First-principles data

Formula  System  Method  Remark  Result
amorphous SiO2 surface bearing 4.1 OH groups per nm²  reaction Mo(CO)6 → Mo(CO)5* + CO at a full inhibitor layer of butyl(dimethylamino)dimethylsilane (bound by SiMe2(nBu)(NMe2) + H* → SiC6H15* + C2H7N; 2.1 per nm²), less one molecule per cell,, 10 Pa gas pressure, 1.45 nm² cell  transition-state theory on optB88-vdW//r2SCAN+rVV10  not checked against measurements; one patch of a glass that a learned potential made; the slab has a lower form; with estimated vibrations  lg(r_net / s⁻¹) per site, competing pathways excluded, T = 150 °C -7.6; lg(r_net / s⁻¹) per site, competing pathways excluded, T = 250 °C -6.2; lg(r_net / s⁻¹) per site, competing pathways excluded, T = 350 °C -5.2
bare W(110)  reaction HfCp(NMe2)3 → C11H22HfN3* + H* (by C-H scission; HfCp(NMe2)3 = (cyclopentadienyl)tris(dimethylamido)hafnium) at a full inhibitor layer of hexafluoroacetylacetone (enol) (bound by Hhfac → C5HO2F6* + ½ H2; 2.0 per nm²), less one molecule per cell,, 1.48 nm² cell, gas at 10 Pa  transition-state theory on r2SCAN+rVV10  not checked against measurements; an unconfirmed saddle; assumes that the H is carried off; with estimated vibrations  lg(r_net / s⁻¹) per site, competing pathways excluded, T = 150 °C 0.4; lg(r_net / s⁻¹) per site, competing pathways excluded, T = 250 °C 2.8; lg(r_net / s⁻¹) per site, competing pathways excluded, T = 350 °C 3.9
amorphous Si3N4 surface with 4.3 NH2 nm⁻² and 4.3 NH nm⁻²  reaction C6H5S* + H2 → PhSH + H* at a full inhibitor layer of benzenethiol (bound by PhSH + NH2* → C6H5S* + NH3; 3.4 per nm²), 10 Pa gas pressure, 1.16 nm² cell  transition-state theory on HSE06-D3(BJ)//r2SCAN+rVV10  r2SCAN+rVV10 missed its lab check on layers' densities and losses; its edge-sharing tetrahedra may be unusually reactive; one patch of a glass that a learned potential made; the loss may only thin the layer; the slab has a lower form  lg(r_net / s⁻¹) per site, competing pathways excluded, T = 150 °C -23.6; lg(r_net / s⁻¹) per site, competing pathways excluded, T = 250 °C -18.5; lg(r_net / s⁻¹) per site, competing pathways excluded, T = 350 °C -15.1; lg(r_net / s⁻¹) per site, competing pathways excluded, T = 450 °C -12.6